Calculated properties

Q: What does r2SCAN give for rhombohedral WSc2N4 [R-3]?
A: The volume is 14.6 Å³ per atom.

Task: estimate the r2SCAN+DMFT at 600 K with a fixed double counting, paramagnetic result for tetragonal CoK2N [I4/mcm] (double counting: fixed, bands: r2scan, kelvin: 600).
Answer: paramagnet's gap by DMFT 0.0 eV, paramagnet's largest lasting local moment along one axis by DMFT 1.07 μB and largest instantaneous local moment along one axis by DMFT 1.61 μB

Q: What does r2SCAN give for a (001)-oriented surface of tetragonal MnCrTiC [P4/nmm]?
A: The surface energy is 2.46 J/m².

Q: What does r2SCAN give for Ca2TaTe4 [P-1]?
A: The density is 5.85 g/cm³, the energy above competing phases is 47 meV/atom, the cohesive energy is 4.26 eV/atom and the states at Fermi level is 0.18 per eV per atom.

Q: What does optB86b-vdW give for InAlSe2 [I4/mcm]?
A: The formation energy is -0.70 eV per atom.

Task: estimate the r2SCAN+rVV10 result for Y2Zn2Se5 [I4/mmm].
Answer: magnetic moment 0.00 μB per atom

Task: estimate the r2SCAN+rVV10 result for InNbRuS5 [I41/amd].
Answer: theoretical band gap 0.00 eV

Task: estimate the r2SCAN result for the (001) surface of La3Mg4Sb5O21 [C2].
Answer: surface energy 2.03 J/m²

Task: estimate the r2SCAN result for Sr3Nb2CS4 [P2/c].
Answer: magnetic moment 0.00 μB per atom

Task: estimate the HSE06 result for tetragonal Be2Li3As2Cl [I4/mmm].
Answer: theoretical band gap 1.86 eV

Q: What does G0W0 from HSE06 with spin-orbit coupling give for AgHg2GaTe4 [I-42m]?
A: The inversion energy by G0W0 (negative if inverted) is 0.49 eV and the margin of the class by G0W0 is 0.49 eV.

Q: What does r2SCAN+U give for orthorhombic MnTeO3 [Pnma]?
A: The theoretical least direct gap is 3.29 eV.

Task: estimate the AFQMC on cohesion (against r2SCAN) result for trigonal Zr2GaScNaN5 [P3m1].
Answer: correction by AFQMC to the cohesive energy 0.10 eV per atom

Task: estimate the r2SCAN result for a (221)-oriented surface of monoclinic CuBSeS [Cc].
Answer: surface energy 0.41 J/m²

Task: estimate the r2SCAN result for GdCo2Ga2 [I4/mmm].
Answer: volume 16.3 Å³ per atom

Q: What does r2SCAN give for orthorhombic ordered Sc0.6In0.4N [Pnma]?
A: The volume is 12.8 Å³ per atom.

Task: estimate the r2SCAN result for cubic SnCdLi2 [Fm-3m].
Answer: density 5.45 g/cm³, energy above competing phases 41 meV/atom and states at Fermi level 0.32 per eV per atom

Q: What does r2SCAN give for trigonal Rh2MnTiSc2 [P-3m1]?
A: The magnetic moment is 0.45 μB per atom.

Q: What does r2SCAN give for a (11-2)-oriented surface of triclinic HfScY2La3BaO12 [P1]?
A: The surface energy is 1.16 J/m².

Task: estimate the r2SCAN result for a (110)-oriented surface of tetragonal MnZr4Si [P4/mcc].
Answer: work function 3.24 eV

Q: What does Boltzmann equation in PET-MAD, on a structure that the potential relaxed and DFT didn't give for fluorite-type LaH2 (temperature: 300) (remark: without scattering by electrons; metallic, and in good metals electrons carry most of the heat; the lattice part leaves out scattering by electrons, so may be too high)?
A: The mean lattice thermal conductivity at 300 K by the Boltzmann equation in a learned potential is 14.53 W/(m K), the lattice thermal conductivity in its best direction at 300 K by the Boltzmann equation in a learned potential is 14.53 W/(m K), the lattice thermal conductivity in its worst direction at 300 K by the Boltzmann equation in a learned potential is 14.53 W/(m K), the ratio of the best direction's lattice thermal conductivity to the worst's at 300 K by the Boltzmann equation in a learned potential is 1.00, the mean lattice thermal conductivity with one isotope of each element at 300 K by the Boltzmann equation in a learned potential is 14.53 W/(m K) and the lattice thermal conductivity along a at 300 K by the Boltzmann equation in a learned potential is 14.53 W/(m K).

Task: estimate the r2SCAN+U result for monoclinic CoAgCaF6 [C2] (remark: the magnetic order is undecided).
Answer: largest atomic moment 3.15 μB and magnetisation 0.12 T

Task: estimate the r2SCAN result for trigonal GaCoCr2 [P-3m1].
Answer: magnetic moment 0.09 μB per atom

Task: estimate the PBEsol result for the (311) surface of Co3Zn3C [Fd-3m] (no spin) (remark: perhaps lowered by a distortion).
Answer: surface energy 1.48 J/m²

Task: estimate the r2SCAN result for trigonal Ta5N3 [P-3c1].
Answer: magnetic moment 0.00 μB per atom

Q: What does r2SCAN give for SrGeO2 [Cmcm]?
A: The magnetic moment is 0.00 μB per atom.

Task: estimate the r2SCAN+rVV10 result for the (321) surface of V3MnCo4 [Im-3m].
Answer: surface energy 3.21 J/m²

Q: What does r2SCAN+U give for tetragonal Ti2FeO6 [P42/mnm]?
A: The theoretical band gap is 0.65 eV.

Task: estimate the r2SCAN+rVV10 result for tetragonal Ca11Sb10 [I4/mmm] (nonmagnetic calculation).
Answer: density 4.47 g/cm³, cohesive energy 3.62 eV/atom and states at Fermi level 0.247 per eV per atom

Task: estimate the G0W0 from r2SCAN, before the exciton result for Ba2YGaTe5 [Cmc21].
Answer: theoretical band gap by G0W0, before the exciton 1.56 eV

Task: estimate the r2SCAN result for BaCaS2 [P4/n].
Answer: density 3.53 g/cm³, energy above competing phases 90 meV/atom and cohesive energy 4.86 eV/atom

Task: estimate the r2SCAN result for trigonal Zn3CuMg [P3m1].
Answer: magnetic moment 0.00 μB per atom